Computed values

a-InGaZnO4 (cooling rate 3 K/ps), O atom (neighbours In at 2.05 Å (which has 5 O), In at 2.06 Å (4 O), In at 2.17 Å (5 O); 3.0 Å from the defect) at an O vacancy (charge +2; the missing O was bonded to 2 In, 1 Ga and 1 Zn; nearest metals In at 2.4 Å, In at 2.5 Å, Zn at 2.5 Å, Ga at 2.9 Å and Ga at 3.4 Å), broadening of 1 eV, energy axis shifted so the ZnO peak matches experiment by r2SCAN with a full core hole (remark: not checked against measurements; a learned potential made the glass) → O K-edge absorption intensity at the top of peak 1 of 2 (as a cross section) 1.06 Mb, oxygen K-edge photoabsorption cross section at peak 2 of 2 0.80 Mb